Calculated properties

We ran rev-vdW-DF2 on TiWN2 in P-6m2, #187 (ε_biax = +2% in the (0001) plane) (remark: doubtful: the average over energy may be far from the value at the Fermi level itself, and can even change the other way) and found that its density of states within about 0.2 eV of the Fermi level is 0.493 states/eV per atom.
We ran r²SCAN+rVV10 on HfTa2NbC4 in Cm and found that its density of states within about 0.2 eV of the Fermi level is 0.289 states/eV per atom.
When Rh in Fm-3m is calculated with DFT (PBEsol), the density of states within about 0.2 eV of the Fermi level is 1.286 states/eV per atom and the mean Fermi velocity is 6.145 10⁵ m/s.
When HgCuAs in P4/nmm, #129 (at a pressure of 6 GPa) is calculated with DFT (PBE), the density of states within about 0.2 eV of the Fermi level is 0.323 states/eV per atom.
When a sheet of ordered TiS0.5Se1.5 (in-plane uniaxial ε = -0.75%, ⊥ shortest lattice translation) is calculated with r2SCAN meta-GGA (remark: doubtful), the density of states within about 0.2 eV of the Fermi level is 0.206 states/eV per atom.
We ran r²SCAN+rVV10 on PtAu in P4/mmm, #123 (ε_biax = -0.5% in the (110) plane) and found that its density of states within about 0.2 eV of the Fermi level is 0.740 states/eV per atom, its mean Fermi velocity is 5.292 10⁵ m/s, its energy relative to the unstrained cell is 0.309 meV/atom and its mean in-plane stress, positive in tension is -0.671 GPa.
We ran LDA+SOC on AlB2-type HfB2 in P6/mmm and found that its density of states within about 0.2 eV of the Fermi level is 0.102 states/eV per atom.
We ran r2SCAN meta-GGA on InGa3NSb3 in R3m, #160 and found that its density of states within about 0.2 eV of the Fermi level is 0.360 states/eV per atom.
We ran DFT (PBE) on Si2CGe in Cm, #8 (ε_biax = +2% in the (010) plane) (remark: doubtful: the k-mesh, or the interpolation on it, may be too coarse) and found that its density of states within about 0.2 eV of the Fermi level is 0.161 states/eV per atom.
We ran r²SCAN+rVV10 on TiVO4 in Cmmm (-3% uniaxial strain along [010]) and found that its density of states within about 0.2 eV of the Fermi level is 0.596 states/eV per atom, its spin polarisation near the Fermi level is 100 % and its largest spin moment on one atom is 1.030 μB.
We ran DFT (PBEsol) on CdZrO3 in Pm-3m, #221 and found that its density of states within about 0.2 eV of the Fermi level is 0.235 states/eV per atom, its shear modulus (Hill average) is 61.80 GPa, its Young's modulus (Hill average) is 165.2 GPa, its elastic constant C11 is 327.4 GPa, its elastic constant C12 is 89.63 GPa and its elastic constant C44 is 38.61 GPa.
When CaIn in Pm-3m, #221 (uniaxial strain ∥ [111]: -2%) is calculated with r2SCAN meta-GGA, the density of states within about 0.2 eV of the Fermi level is 0.439 states/eV per atom, the mean Fermi velocity is 9.582 10⁵ m/s, the energy relative to the unstrained cell is 3.322 meV/atom and the uniaxial stress, positive in tension is -1.901 GPa.
We ran revPBE on rhombohedral Sb in R-3m, #166 (+3.6% (0001) biaxial strain, out-of-plane dimension fixed) (remark: doubtful) and found that its density of states within about 0.2 eV of the Fermi level is 0.059 states/eV per atom.
When HfZrTi2NbN5 in Imm2, #44 is calculated with DFT (PBEsol), the density of states within about 0.2 eV of the Fermi level is 0.402 states/eV per atom.
When InAlAsN in Pmm2, #25 is calculated with DFT (PBE), the density of states within about 0.2 eV of the Fermi level is 0.275 states/eV per atom and the mean Fermi velocity is 7.157 10⁵ m/s.
We ran DFT (PBE) on WTiS3Se in P3m1 (on the lattice of WSnS3Se) and found that its density of states within about 0.2 eV of the Fermi level is 0.372 states/eV per atom.
We ran PBE+D3 on CuBiS3 in R-3c, #167 (at a pressure of 6 GPa) (remark: doubtful) and found that its density of states within about 0.2 eV of the Fermi level is 0.441 states/eV per atom.
We ran DFT (PBEsol) on NbMo2 in P-3m1, #164 (ε_biax = +3.6% in the (0001) plane) and found that its density of states within about 0.2 eV of the Fermi level is 0.575 states/eV per atom, its mean Fermi velocity is 7.350 10⁵ m/s, its energy relative to the unstrained cell is 39.65 meV/atom and its mean in-plane stress, positive in tension is 10.91 GPa.
We ran DFT (PBEsol) on CrPbO4 in Cmmm (+0.5% biaxial strain in the (001) plane) and found that its density of states within about 0.2 eV of the Fermi level is 0.402 states/eV per atom, its spin polarisation near the Fermi level is 95.86 %, its largest spin moment on one atom is 1.993 μB, its energy relative to the unstrained cell is 0.264 meV/atom and its mean in-plane stress, positive in tension is 1.224 GPa.
We ran DFT (PBE) on CaTi2Sn2 in P4/nmm (remark: doubtful) and found that its density of states within about 0.2 eV of the Fermi level is 1.531 states/eV per atom and its spin polarisation near the Fermi level is 33.61 %.
When SiSn in Cm (+1.5% biaxial strain in the (001) plane, other dimensions held) is calculated with DFT-LDA, the density of states within about 0.2 eV of the Fermi level is 0.058 states/eV per atom.
We ran r2SCAN meta-GGA on α-Ti in P6_3/mmc, #194 (ε_biax = +1.5% in the (0001) plane) and found that its density of states within about 0.2 eV of the Fermi level is 0.912 states/eV per atom, its mean Fermi velocity is 3.172 10⁵ m/s, its energy relative to the unstrained cell is 5.149 meV/atom and its mean in-plane stress, positive in tension is 3.101 GPa.
When InAu3O2 in R-3m, #166 is calculated with PBE+D3(BJ) (remark: doubtful), the density of states within about 0.2 eV of the Fermi level is 0.036 states/eV per atom.
When ordered Zr0.5Ti0.5H in Pmmm, #47 (ε_biax = +2% in the (010) plane) is calculated with LAK, the density of states within about 0.2 eV of the Fermi level is 0.454 states/eV per atom and the mean Fermi velocity is 3.159 10⁵ m/s.